r²SCAN predicts that Sr4O3 [R-3m] has a volume of 21.3 Å³/atom.
r2SCAN+DMFT at 600 K with a fixed double counting predicts that Co3 Rh1 Sn2 Ti2 [Pn3̄m] (double counting: fixed, bands: r2scan, kelvin: 600) has a magnetic ions' share of the states at the poorer edge of the gap by DMFT, taken as 0 if there is no gap or a wide band sets it of 0.00 %.
GGA-PBEsol predicts that Na3Mg3Hf7TaN14 [R3] has a density of 9.24 g/cm³ and an energy above competing phases of 50 meV/atom.
PBEsol+DMFT at 600 K with a fixed double counting, paramagnetic gives Co3 Ni1 Y6 [Pmn2₁] (double counting: fixed, bands: pbesol, kelvin: 600) a paramagnet's gap by DMFT of 0.0 eV, a mass enhancement by DMFT of 1.20, an electronic heat capacity coefficient γ by DMFT, per formula unit of 30.3 mJ/(mol K²), a paramagnet's largest lasting local moment along one axis by DMFT of 0.20 μB and a largest instantaneous local moment along one axis by DMFT of 1.45 μB.
r²SCAN gives Cr1 Ni1 Si2 [R3] an energy of formation of -0.29 eV/atom.
r2SCAN+rVV10 predicts that MnTi2Te4 [P-3m1] (remark: the magnetic order is undecided) has a net moment of 0.43 μB/atom.
r²SCAN predicts that Mg1 Ru5 [Pbcm] (ISPIN = 1) has a volume of 14.9 Å³/atom.
diffusion Monte Carlo on cohesion (with LDA's fixed nodes, against r2SCAN) predicts that Be1 C1 F1 Sc1 [P6₃mc] has a correction by diffusion Monte Carlo to the cohesive energy of -0.23 eV per atom.